Calculated properties

Fe3B4 (Immm); PBEsol; maximum current spin polarization in any direction (electron–phonon scattering only) 0.00 %; absolute value of the average spin polarisation of the phonon-limited current 0.00 %; phonon-limited resistivity along the most conductive direction at 300 K 22.64 micro-ohm cm
GdPt3 (Pm-3m); PBEsol; maximum current spin polarization in any direction (electron–phonon scattering only) 0.00 %; absolute value of the average spin polarisation of the phonon-limited current 0.00 %; phonon-limited resistivity along the most conductive direction at 300 K 14.08 micro-ohm cm
FeIr5 (Cmmm); PBEsol; maximum current spin polarization in any direction (electron–phonon scattering only) 0.00 %; absolute value of the average spin polarisation of the phonon-limited current 0.00 %; phonon-limited resistivity along the most conductive direction at 300 K 17.86 micro-ohm cm
Fe3Ir5 (Cmmm); PBEsol; maximum current spin polarization in any direction (electron–phonon scattering only) 0.00 %; absolute value of the average spin polarisation of the phonon-limited current 0.00 %; phonon-limited resistivity along the most conductive direction at 300 K 42.78 micro-ohm cm
TiMn2GaC2 (P63/mmc); PBEsol; maximum current spin polarization in any direction (electron–phonon scattering only) 0.00 %; absolute value of the average spin polarisation of the phonon-limited current 0.00 %; phonon-limited resistivity along the most conductive direction at 300 K 26.09 micro-ohm cm
TlCr2Te4 (R-3m); PBEsol; maximum current spin polarization in any direction (electron–phonon scattering only) 0.00 %; absolute value of the average spin polarisation of the phonon-limited current 0.00 %; phonon-limited resistivity along the most conductive direction at 300 K 66.16 micro-ohm cm
CaZrMn4Si4 (P4/mmm); PBEsol; maximum current spin polarization in any direction (electron–phonon scattering only) 0.00 %; absolute value of the average spin polarisation of the phonon-limited current 0.00 %; phonon-limited resistivity along the most conductive direction at 300 K 38.06 micro-ohm cm